DFT results

According to r2SCAN+U, CoPa2SnO8 (space group No. 65) has an electrons per atom (filled shells, Co 3d) of 7.1, a band centre from the valence band top (filled shells, Co 3d) of -2.45 eV, an electrons per atom (filled shells, Pa 6d) of 1.5, a band centre from the valence band top (filled shells, Pa 6d) of -3.32 eV, an electrons per atom (filled shells, Pa 5f) of 1.5 and a band centre from the valence band top (filled shells, Pa 5f) of -1.91 eV.
At the r2SCAN+U level, Cu2Pd3O8 (space group No. 12) shows an electrons per atom (filled shells, Cu 3d) of 9.2, a band centre from the valence band top (filled shells, Cu 3d) of -4.13 eV, an electrons per atom (filled shells, Pd 4d) of 7.9, a band centre from the valence band top (filled shells, Pd 4d) of -4.24 eV, an electrons per atom (filled shells, O 2p) of 4.9 and a band centre from the valence band top (filled shells, O 2p) of -3.86 eV.
At the r²SCAN level, Ti6CoRh5 (space group No. 65) shows an electrons per atom (filled shells, Ti 3d) of 2.8, a band centre from the Fermi level (filled shells, Ti 3d) of -2.72 eV, an electrons per atom (filled shells, Co 3d) of 7.8, a band centre from the Fermi level (filled shells, Co 3d) of -2.78 eV, an electrons per atom (filled shells, Rh 4d) of 8.3 and a band centre from the Fermi level (filled shells, Rh 4d) of -3.70 eV.
At the r²SCAN level, CaRhO3 (space group No. 11) shows an electrons per atom (filled shells, Rh 4d) of 7.0, a band centre from the Fermi level (filled shells, Rh 4d) of -3.45 eV, an electrons per atom (filled shells, O 2p) of 5.0 and a band centre from the Fermi level (filled shells, O 2p) of -3.69 eV.
At the r²SCAN level, LaRh4As3 (space group P4/mmm) shows an electrons per atom (filled shells, As 4s) of 1.5, a band centre from the Fermi level (filled shells, As 4s) of -12.35 eV, an electrons per atom (filled shells, As 4p) of 3.4 and a band centre from the Fermi level (filled shells, As 4p) of -4.83 eV.
At the r2SCAN+rVV10 level, Cs2US2Cl4 (space group No. 12) shows an electrons per atom (filled shells, Cs 5p) of 6.0, a band centre from the valence band top (filled shells, Cs 5p) of -6.69 eV, an electrons per atom (filled shells, U 6d) of 2.9, an electrons per atom (filled shells, U 5f) of 2.7, a band centre from the valence band top (filled shells, U 5f) of -0.92 eV and an electrons per atom (filled shells, S 3p) of 4.3.
According to r²SCAN, CrFeAlB2 (space group Amm2) has an electrons per atom (filled shells, B 2p) of 2.6 and a band centre from the Fermi level (filled shells, B 2p) of -5.79 eV.
According to r²SCAN, Zr4In2CO (space group No. 164) has an electrons per atom (filled shells, Zr 4d) of 2.9, a band centre from the Fermi level (filled shells, Zr 4d) of -2.48 eV, an electrons per atom (filled shells, In 5s) of 1.2, a band centre from the Fermi level (filled shells, In 5s) of -5.55 eV, an electrons per atom (filled shells, In 5p) of 2.2 and a band centre from the Fermi level (filled shells, In 5p) of -2.62 eV.